First-principles data

compound & symmetry & functional & calculated least direct gap [eV] & observed \\
\hline
BiPO4 & P2_1/m & DFT (r2SCAN) & 4.80 & - \\
MgO & - & hybrid DFT (HSE06) & 6.61 & band gap 7.83 eV \\